compound & space group & case & experimental value & functional & remark & result \\
\hline
Y$_{3}$AsTe$_{2}$ & P$\bar{3}$m1 & neutral Te monovacancy (V$_{Te}$), 54-atom cell & - & vdW-DF3-opt1 & - & density of states within about 0.4 eV of the Fermi level 0.505 states/eV per atom \\
Sc$_{3}$ZnO & Pm$\bar{3}$m & O-site N (N$_{O}$), 1 in 7 & - & HSE06 & - & density of states within about 0.4 eV of the Fermi level 0.342 states/eV per atom \\
HfNbO4 & P-421m & neutral Nb vacancy, 24-atom supercell, referenced to the pure elements & - & HSE06 & doubtful: it includes the strain energy of another functional's geometry & formation energy 4.1 eV \\
ScIn$_{2}$Ga$_{3}$N$_{6}$ & P3m1 & - & - & PBEsol & - & formation energy -0.5 eV per atom \\
TiV & P4/nmm & Ti-site Zr (Zr$_{Ti}$), 1 in 16 & - & r2SCAN+SOC & - & density of states within about 0.4 eV of the Fermi level 1.464 states/eV per atom \\
Ba2NiOsO6 & Fm-3m & Rb substituting for Ba, 1 in 8 & - & vdW-DF-cx & - & density of states within about 0.4 eV of the Fermi level 0.606 states/eV per atom; spin polarisation near the Fermi level 18.07 %; net spin moment of the cell 13.11 μB; largest spin moment on one atom 1.527 μB \\
Fe$_{4}$CoNi$_{3}$B$_{4}$ & Amm2 & neutral Ni antisite on the Fe site (Ni$_{Fe}$) (next to 4 B, 1 Co, 3 Fe and 7 Ni), 36-atom cell, from the pure elements & - & PBEsol & - & formation energy 0.0 eV \\
HfRuCoAl (110) surface & F$\bar{4}$3m & 8.6 Å film & - & PBEsol & - & work function 4.4 eV \\
RbBC$_{4}$N$_{4}$ & I4$_{1}$/a & B-site Ge (Ge$_{B}$), 1 in 4 & - & r²SCAN & doubtful: the cell's symmetry or starting geometry may have kept it from a lower structure & substitution energy 4.5 eV \\
CaCu$_{3}$Ir$_{4}$O$_{12}$ & Im$\bar{3}$ & - & - & PBEsol+U & - & density of states within about 0.4 eV of the Fermi level 0.730 states/eV per atom \\
Au$_{3}$Ga$_{2}$Al & - & (001)-oriented slab, about 10 Å thick ({001} on the underlying tetragonal axes), with Cu for the outermost Au & - & PBEsol & - & density of states within about 0.2 eV of the Fermi level 0.235 states/eV per atom \\
BaSeS & Cmcm & - & - & rev-vdW-DF2 & - & lowest optical phonon at the zone centre (negative if imaginary) -26.11 cm⁻¹ \\
La2AgCu3Al4 & P-4m2 & Pt substituting for Ag, 1 in 4 & - & HSE06 & - & density of states within about 0.4 eV of the Fermi level 0.524 states/eV per atom \\
Cr8Ru5 & R-3m & (10-11) surface, 11.8 Å film & - & mBEEF & doubtful: it includes the strain energy of another functional's geometry & surface energy 2.9 J/m² \\
BaPdCuSb$_{2}$ (100) surface & P4/nmm & 7.0 Å film & - & TM & - & density of states within about 0.2 eV of the Fermi level 0.744 states/eV per atom \\
Ta2MoIr3 & Pmc21 & - & - & MS1 & doubtful: it includes the strain energy of another functional's geometry & formation energy -0.5 eV per atom \\
TiP2S6 & R3 & neutral S vacancy (site 1 of 2), 36-atom cell, from the pure elements & - & LDA & doubtful: it includes the strain energy of another functional's geometry & formation energy 1.5 eV \\
Ba$_{3}$SiO$_{5}$ & I4/mcm & Si-site Na (Na$_{Si}$), 1 in 4 & - & r²SCAN & - & substitution energy 11.7 eV \\
CaPtAs & P$\bar{6}$m2 & neutral As monovacancy (V$_{As}$), 24-atom cell, from the pure elements & - & PBEsol & - & formation energy 2.9 eV \\
PbZnSeTe & P3m1 & free-standing 2D crystal, 1 layer & - & r2SCAN+D3(BJ) & - & formation energy -0.3 eV per atom \\
BaFeP (100) surface & P4/nmm & 13.3 Å film & - & PBEsol & - & surface energy 1.1 J/m² \\
MgSnF$_{6}$ & R$\bar{3}$ & - & - & HSE06 & - & volume 15 Å³ per atom \\
KRh$_{2}$P$_{2}$ (100) surface & I4/mmm & 3.9 Å film & - & PBEsol & - & density of states within about 0.2 eV of the Fermi level 0.855 states/eV per atom \\
HfNb$_{2}$P & Cmcm & - & - & PBEsol & - & lowest optical phonon at the zone centre (negative if imaginary) 96.99 cm⁻¹ \\
ordered CdSe$_{0.25}$Te$_{0.75}$ & Pc & Te-site S (S$_{Te}$) (site 2 of 3), 1 in 12 & - & MVS & - & calculated widest gap near the Fermi level 1.920 eV; calculated gap between filled and empty levels 1.920 eV \\
Pt$_{2}$Pd$_{3}$Zn$_{2}$ (100) surface & C2/m & 8.7 Å film & - & r²SCAN & - & surface energy 1.8 J/m² \\
RbCaVCl$_{6}$ & P312 & neutral native Ca interstitial (Ca$_{i}$), 27-atom cell & - & TM & - & net spin moment of the cell 8 μB; largest spin moment on one atom 2.354 μB \\
CsCuZrSe$_{3}$ & Cmcm & Se-site Sb (Sb$_{Se}$) (6-fold site), 1 in 18 & - & HSE06 & doubtful: it includes the strain energy of another functional's geometry & substitution energy 2.9 eV \\
MgAg$_{2}$Sn & P4/mmm & neutral C interstitial (C$_{i}$), 32-atom cell, from the pure elements & - & TM & doubtful: it includes the strain energy of another functional's geometry & formation energy 3.4 eV \\
Mo$_{2}$Ga$_{2}$C & P6$_{3}$/mmc & Ga-site Si (Si$_{Ga}$), 1 in 16 & - & PBEsol & - & density of states within about 0.4 eV of the Fermi level 0.403 states/eV per atom \\
V$_{6}$GeSb & Pm$\bar{3}$ & neutral Sb antisite on the Ge site (Sb$_{Ge}$), 32-atom cell, from the pure elements & - & PBEsol & - & formation energy 0.4 eV \\
cuprite (Cu$_{2}$O) & - & (311) slab, 6.4 Å film & bulk Cu2O (cuprite, Pn-3m): band gap 2.06 eV & HSE06 & - & calculated band gap 1.8 eV \\